Simulation summary

At the HSE level, SrZn2GaGe [I4mm, No. 107] shows an electronic density of states near the Fermi level (within about 0.2 eV) of 0.197 states/eV per atom, an isotropic shear modulus μ (Hill approximation) of 45.55 GPa, a Young's modulus E in the Hill approximation of 108.1 GPa, a C11 of 112.8 GPa, a C12 of 27.58 GPa and a C13 of 30.15 GPa.
At the GGA-PBEsol level, Au5Sn [C2/m] shows an electronic density of states near the Fermi level (within about 0.2 eV) of 0.270 states/eV per atom.
According to LDA, PdZnSb2 [P-3m1, No. 164] has an electronic density of states near the Fermi level (within about 0.2 eV) of 0.391 states/eV per atom and a mean Fermi speed of 6.722 10⁵ m/s.
At the optB88-vdW level, Ti3Ir2Si3 [P-62m, No. 189] (on the lattice of Ti3Ir2Ge3) shows an electronic density of states near the Fermi level (within about 0.2 eV) of 0.740 states/eV per atom.